r2SCAN on r2SCAN+rVV10 geometries gives the reaction Si-Si + H2 → Si-H + H-Si of one molecule with one Si-Si bond in a-SiC:H (42 at.% H, Si40C44H60) (at one 2.49 Å bond picked for a low product, with the attacked Si bonded to 3 C and 1 Si, and the leaving Si to 1 H, 2 C and 1 Si at angles of 96°, 107° and 119° to the bond) (remark: not checked against measurements; the glass is a bond-switching model) an energy of the unreacted molecule adjacent to the bond vs. the isolated molecule and guest-free glass of 1.24 eV.

rev-vdW-DF2 on r2SCAN+rVV10 geometries gives the reaction Si-Si + NH3 → Si-NH2 + H-Si of one molecule with one Si-Si bond in amorphous SiO_x (x = 1.5) in a supercell of composition Si44O66 (at one 2.34 Å bond picked as typical, with the attacked Si bonded to 2 O and 2 Si, and the leaving Si to 4 Si at angles of 96°, 97° and 104° to the bond) (remark: not checked against measurements; the glass is a bond-switching model; other bonds change too) an energy of the unreacted molecule adjacent to the bond vs. the isolated molecule and guest-free glass of -0.62 eV.

r2SCAN+rVV10 gives the reaction Si-N + NH3 → Si-NH2 + H-N of one molecule with one Si-N bond in hydrogenated silicon nitride glass (SiN:H, H atomic fraction 20%) represented by Si44N62H26 (one representative bond, d(Si–N) = 1.71 Å, forming ∠Si–N–Si = 111° and 131°, attacked Si bound to 4 N, leaving N to 3 Si) (remark: not checked against measurements; the glass is a bond-switching model) an energy of the unreacted molecule adjacent to the bond vs. the isolated molecule and guest-free glass of 1.00 eV.

rev-vdW-DF2 on r2SCAN+rVV10 geometries gives the reaction Si-O + H2O → Si-OH + H-O of one molecule with one Si-O bond in phosphosilicate glass with one P to eight Si (modelled as Si32P4O74) (at one 1.62 Å bond picked as typical, with the attacked Si bonded to 4 O, and the leaving O to 2 Si at an angle of 137° to the bond) (remark: not checked against measurements; the glass is a bond-switching model; includes a lasting rearrangement of the glass) an energy of the unreacted molecule adjacent to the bond vs. the isolated molecule and guest-free glass of -0.36 eV.

r2SCAN+rVV10 predicts that the reaction Si-O + CH3OH → Si-OCH3 + H-O of one molecule with one Si-O bond in methyl-terminated OSG (SiCOH) with Me/Si ≈ 0.67 (Si27C18O45H54 cell) (one bond selected for low TS and product energies, r = 1.63 Å, CN(attacked Si) = 4 O, CN(leaving O) = 2 Si, angle at the leaving atom 126°) (remark: not checked against measurements; the glass is a bond-switching model) has an energy of the unreacted molecule adjacent to the bond vs. the isolated molecule and guest-free glass of -0.58 eV.

r2SCAN+rVV10 predicts that the reaction La-O + H2O → La-OH + H-O of one molecule with one La-O bond in a-LaAlO3 (at one representative 2.48 Å La–O bond, attacked La coordinated by 8 O, leaving O by 4 La at 94°, 98° and 147° to that bond) (remark: not checked against measurements; a learned potential made the glass; other bonds change too; the search is unsure in glasses with a metal) has an energy of the unreacted molecule adjacent to the bond vs. the isolated molecule and guest-free glass of -0.26 eV.

r2SCAN+rVV10 predicts that the reaction B-O + NH3 → B-NH2 + H-O of one molecule with one B-O bond in B- and P-doped silica glass with B:P:Si = 3:2:14 (simulated as Si28B6P4O75) (at one 1.37 Å bond chosen for a low-energy saddle point, where the B under attack has 3 O neighbours and the leaving O has 1 B and 1 Si, its other bond lying at 144° to this one) (remark: not checked against measurements; the glass is a bond-switching model) has an energy of the unreacted molecule adjacent to the bond vs. the isolated molecule and guest-free glass of -0.53 eV.

r2SCAN on r2SCAN+rVV10 geometries predicts that the reaction Si-C + H2O → Si-OH + H-C of one molecule with one Si-C bond in CH2-bridged OSG (SiCOH) with CH2 at 25% of the bridging sites (modeled as Si32C16O48H32) (at a typical Si–C linkage of 1.86 Å, target Si bonded to 3 O and 1 C, leaving C to 2 H and 2 Si, with Si–C–X angles of 106°, 109° and 117°) (remark: not checked against measurements; the glass is a bond-switching model) has an energy of the unreacted molecule adjacent to the bond vs. the isolated molecule and guest-free glass of -0.28 eV.

rev-vdW-DF2 on r2SCAN+rVV10 geometries gives the reaction Si-Si + H2 → Si-H + H-Si of one molecule with one Si-Si bond in a-Si:H with 10 at.% H (H12Si108 model) (at one representative 2.44 Å bond, attacked Si coordinated to 4 Si, leaving Si coordinated to 4 Si at 99°, 107° and 132° to that bond) (remark: not checked against measurements; a learned potential made the glass; some cells of the glass have a lower form) an energy of the unreacted molecule adjacent to the bond vs. the isolated molecule and guest-free glass of 0.25 eV.

r2SCAN on r2SCAN+rVV10 geometries predicts that the reaction Si-O + H2O → Si-OH + H-O of one molecule with one Si-O bond in a-La2Si2O7 (local environment of one typical 1.64 Å bond: 4 O around the attacked Si, 1 Si and 2 La around the leaving O, whose remaining bonds make 95° and 118° with that bond) (remark: not checked against measurements; a learned potential made the glass; other bonds change too; the search is unsure in glasses with a metal) has an energy of the unreacted molecule adjacent to the bond vs. the isolated molecule and guest-free glass of -0.11 eV.

r2SCAN+rVV10 gives the reaction Si-C + HF → Si-F + H-C of one molecule with one Si-C bond in a-SiOC (9 at.% C, H-free, Si42C10O64 supercell) (scissile bond 1.97 Å, one site picked for a low-lying TS, Si reaction center bound to 2 O and 2 C, departing C bound to 4 Si at 84°, 104° and 129° from the scissile bond) (remark: not checked against measurements; the glass is a bond-switching model) an energy of the unreacted molecule adjacent to the bond vs. the isolated molecule and guest-free glass of -0.56 eV.

r2SCAN on r2SCAN+rVV10 geometries predicts that the reaction Si-CH3 + NH3 → Si-NH2 + CH4 of one molecule with one Si-CH3 bond in Si36N22C28H54 model of a-SiCN:H at 39 at% H (single site chosen for a low-energy transition state: bond length 1.87 Å, Si under attack with 2 N and 2 C neighbors, departing C with 3 H and 1 Si neighbors and angles to the bond of 109°, 110° and 114°) (remark: not checked against measurements; the glass is a bond-switching model) has an energy of the unreacted molecule adjacent to the bond vs. the isolated molecule and guest-free glass of -0.06 eV.

r2SCAN on r2SCAN+rVV10 geometries predicts that the reaction Si-O + HF → Si-F + H-O of one molecule with one Si-O bond in a-Al2SiO5 (one typical bond, r = 1.63 Å, θ(Si–O–Si) = 170°, nearest neighbors of attacked Si: 4 O, of leaving O: 2 Si) (remark: not checked against measurements; a learned potential made the glass; other bonds change too; the search is unsure in glasses with a metal) has an energy of the unreacted molecule adjacent to the bond vs. the isolated molecule and guest-free glass of -0.28 eV.

r2SCAN on r2SCAN+rVV10 geometries gives the reaction Si-CH3 + HCl → Si-Cl + CH4 of one molecule with one Si-CH3 bond in Si30C10O55H30 model of organosilicate glass (SiCOH) with a methyl-to-silicon ratio of 1:3 (single site chosen for a low-energy transition state: bond length 1.84 Å, Si under attack with 3 O and 1 C neighbors, departing C with 3 H and 1 Si neighbors and angles to the bond of 110°, 111° and 112°) (remark: not checked against measurements; the glass is a bond-switching model) an energy of the unreacted molecule adjacent to the bond vs. the isolated molecule and guest-free glass of -0.20 eV.

rev-vdW-DF2 on r2SCAN+rVV10 geometries gives the reaction Si-CH3 + NH3 → Si-NH2 + CH4 of one molecule with one Si-CH3 bond in organosilicate glass (SiCOH) with CH3/Si = 1 (Si22C22O33H66 model) (at a typical Si–C linkage of 1.84 Å, target Si bonded to 3 O and 1 C, leaving C to 3 H and 1 Si, with Si–C–X angles of 109°, 111° and 113°) (remark: not checked against measurements; the glass is a bond-switching model; other bonds change too) an energy of the unreacted molecule adjacent to the bond vs. the isolated molecule and guest-free glass of 0.45 eV.

rev-vdW-DF2 on r2SCAN+rVV10 geometries predicts that the reaction Si-N + HF → Si-F + H-N of one molecule with one Si-N bond in amorphous SiBCN (hydrogen content 8 at.%, cell composition Si28B24N54C8H10) (at one 1.83 Å bond picked for a low product, with the attacked Si bonded to 3 N and 1 C, and the leaving N to 1 B and 2 Si at angles of 97° and 127° to the bond) (remark: not checked against measurements; the glass is a bond-switching model; this glass's gap and easiest reactions may be those of defects) has an energy of the unreacted molecule adjacent to the bond vs. the isolated molecule and guest-free glass of -0.26 eV.

rev-vdW-DF2 on r2SCAN+rVV10 geometries predicts that the reaction Si-O + NH3 → Si-NH2 + H-O of one molecule with one Si-O bond in a-SiO2 (normal density, bond-switching model) (for one 1.64 Å Si–O bond selected for low product energy, attacked Si coordinated by 4 O, leaving O by 2 Si, Si–O–Si angle 143°) (remark: not checked against measurements; the glass is a bond-switching model) has an energy of the unreacted molecule adjacent to the bond vs. the isolated molecule and guest-free glass of -0.41 eV.

r2SCAN on r2SCAN+rVV10 geometries gives the reaction Si-N + NH3 → Si-NH2 + H-N of one molecule with one Si-N bond in amorphous SiOCN (hydrogen content 11 at.%, cell composition Si40O40N18C10H14) (one typical 1.77 Å Si–N bond, bonded neighbours: 1 O and 3 N for the target Si, 3 Si for the outgoing N, whose back-bonds lie at 119° and 122° to the bond) (remark: not checked against measurements; the glass is a bond-switching model) an energy of the unreacted molecule adjacent to the bond vs. the isolated molecule and guest-free glass of -0.26 eV.

PBE0-D3(BJ) on r2SCAN+rVV10 geometries predicts that the reaction Si-OH + HF → Si-F + H2O of one molecule with one Si-OH bond in SiO2 glass with six Si atoms per OH group (represented by Si36O75H6) (for cleavage of one typical Si–O bond of length 1.61 Å, Si center bound to 4 O, departing O bound to 1 H and 1 Si, Si–O–H angle 124°) (remark: not checked against measurements; the glass is a bond-switching model) has an energy of the unreacted molecule adjacent to the bond vs. the isolated molecule and guest-free glass of -0.55 eV.

r2SCAN on r2SCAN+rVV10 geometries predicts that the reaction Si-O + HF → Si-F + H-O of one molecule with one Si-O bond in amorphous SiO_x (x = 1.75) in a supercell of composition Si40O70 (single site selected for low E_TS, d(Si–O) = 1.65 Å, θ(Si–O–Si) = 135°, attacked Si bonded to 3 O + 1 Si, leaving O to 2 Si) (remark: not checked against measurements; the glass is a bond-switching model) has an energy of the unreacted molecule adjacent to the bond vs. the isolated molecule and guest-free glass of -0.38 eV.

PBE0-D3(BJ) on r2SCAN+rVV10 geometries predicts that the reaction Si-C + H2O → Si-OH + H-C of one molecule with one Si-C bond in hydrogenated amorphous silicon carbonitride (SiCN:H) with 21% H (modelled as Si46N32C26H28) (at one 1.92 Å bond picked as typical, with the attacked Si bonded to 1 H, 1 N and 2 C, and the leaving C to 4 Si at angles of 97°, 111° and 119° to the bond) (remark: not checked against measurements; the glass is a bond-switching model; this glass's gap and easiest reactions may be those of defects) has an energy of the unreacted molecule adjacent to the bond vs. the isolated molecule and guest-free glass of -0.52 eV.

rev-vdW-DF2 on r2SCAN+rVV10 geometries predicts that the reaction Si-O + HF → Si-F + H-O of one molecule with one Si-O bond in a-Si4O5N2 (scissile bond 1.65 Å, one site picked for low product energy, Si reaction center bound to 2 O and 2 N, departing O bound to 2 Si at 91° from the scissile bond) (remark: not checked against measurements; a learned potential made the glass) has an energy of the unreacted molecule adjacent to the bond vs. the isolated molecule and guest-free glass of -0.02 eV.

r2SCAN on r2SCAN+rVV10 geometries predicts that the reaction Hf-O + H2 → Hf-H + H-O of one molecule with one Hf-O bond in a-HfSiO4 (one representative bond, d(Hf–O) = 2.06 Å, forming ∠Hf–O–Hf = 111° and 115°, attacked Hf bound to 6 O, leaving O to 3 Hf) (remark: not checked against measurements; a learned potential made the glass; the search is unsure in glasses with a metal) has an energy of the unreacted molecule adjacent to the bond vs. the isolated molecule and guest-free glass of 0.08 eV.

rev-vdW-DF2 on r2SCAN+rVV10 geometries gives the reaction B-O + HF → B-F + H-O of one molecule with one B-O bond in boron-doped amorphous silica (4 B per 15 Si, Si30B8O72 supercell) (at one 1.37 Å bond chosen for a low-energy saddle point, where the B under attack has 3 O neighbours and the leaving O has 1 B and 1 Si, its other bond lying at 124° to this one) (remark: not checked against measurements; the glass is a bond-switching model) an energy of the unreacted molecule adjacent to the bond vs. the isolated molecule and guest-free glass of -0.48 eV.